First-principles data

tetragonal BaCaSr4(110) surface [P4/mmm], film 13.3 angstroms in thickness
functional: PBEsol
remark: doubtful: this method may have relaxed the cell to another structure than the given one
surface energy: 0.41 J/m²

Sc3Zr2N4 [R-3m], (10-11) surface, 8.3 Å film
functional: r²SCAN+SOC
remark: doubtful: it includes the strain energy of another functional's geometry
surface energy: 2.70 J/m²

orthorhombic CNa(010) surface [Immm], film 10.8 angstroms in thickness
functional: PBEsol
surface energy: 0.53 J/m²

double perovskite CoFeLa2O6(11-20) surface [R-3], film 5.4 angstroms in thickness
functional: r²SCAN+rVV10
remark: doubtful: it includes the strain energy of another functional's geometry
surface energy: 1.37 J/m²

orthorhombic Cd2MgS2Se(100) surface [Imm2], film 8.3 angstroms in thickness
functional: LDA
remark: doubtful: it includes the strain energy of another functional's geometry
surface energy: 0.53 J/m²

orthorhombic As3CoMn3Ru2(010) surface [Amm2], film 5.5 angstroms in thickness
functional: MACE-MPA-0 (machine-learned potential)
surface energy: 1.28 J/m²

tetragonal BaPt4Si4(100) surface [I4/m], film 16.9 angstroms in thickness
functional: MACE-MPA-0 (machine-learned potential)
surface energy: 1.17 J/m²

orthorhombic Al3TaTi2(010) surface [Cmmm], film 11.9 angstroms in thickness
functional: r2SCAN
surface energy: 1.72 J/m²

monoclinic NSSc4(010) surface [C2/m], film 8.4 angstroms in thickness
functional: BEEF-vdW
remark: doubtful: it includes the strain energy of another functional's geometry
surface energy: 1.44 J/m²

tetragonal CoRhTa4(101) surface [P4/mcc], film 3.9 angstroms in thickness
functional: r2SCAN
surface energy: 2.79 J/m²

L10 IrV(101) surface, film 8.7 angstroms in thickness
functional: MS-PBEl
remark: doubtful: it includes the strain energy of another functional's geometry
surface energy: 2.59 J/m²

orthorhombic CeSe3Yb(100) surface [Cmcm], film 8.0 angstroms in thickness
functional: r2SCAN
surface energy: 0.76 J/m²

cubic AgGaMgPt(110) surface [F-43m], film 6.7 angstroms in thickness
functional: r2SCAN
surface energy: 0.92 J/m²

hexagonal AlAuHf(11-20) surface [P63/mmc], film 8.9 angstroms in thickness
functional: PBEsol
surface energy: 1.81 J/m²

cubic Co4CuSe8(001) surface [F-43m], film 14.6 angstroms in thickness
functional: r²SCAN+rVV10
remark: doubtful: it includes the strain energy of another functional's geometry
surface energy: 0.61 J/m²

Ti3MoAl2 [P-3m1], (10-10) surface, 7.7 Å film
functional: LDA
remark: doubtful: it includes the strain energy of another functional's geometry
surface energy: 2.56 J/m²

tetragonal AlMo(100) surface [P4/nmm], film 9.6 angstroms in thickness
functional: PBEsol
surface energy: 2.76 J/m²

α-Gd2S3(001) surface, film 15.1 angstroms in thickness
functional: PBEsol
surface energy: 1.20 J/m²

Sc3Te4 [C2/m], (001) surface, 12.6 Å film
functional: HSE06
remark: doubtful: it includes the strain energy of another functional's geometry
surface energy: 0.95 J/m²

tetragonal Au2GaLaZn(100) surface [I-4m2], film 8.6 angstroms in thickness
functional: HSE06
remark: doubtful: it includes the strain energy of another functional's geometry
surface energy: 1.05 J/m²

monoclinic AgGeP3Si(010) surface [Cm], film 5.6 angstroms in thickness
functional: PET-MAD-S 1.6 (machine-learned potential)
surface energy: 0.70 J/m²

YPd2Ga [Pnma], (110) surface, 7.6 Å film
functional: LDA
remark: doubtful: it includes the strain energy of another functional's geometry
surface energy: 1.48 J/m²

tetragonal Al2CrMn(110) surface [P4mm], film 6.1 angstroms in thickness
functional: r2SCAN
surface energy: 1.95 J/m²

tetragonal AlInZr2(100) surface [I4/mmm], film 8.6 angstroms in thickness
functional: optB88-vdW
remark: doubtful: it includes the strain energy of another functional's geometry
surface energy: 1.49 J/m²